Simulation summary

Pd5Cu12As6 [P31m], (10-10) surface plane / RPBE (remark: on the PdCu4As2 side of (10−10), next to As and Cu) / barrier to splitting adsorbed O2 in RPBE 0.05 eV / energy of O2's fragments side by side in RPBE -1.99 eV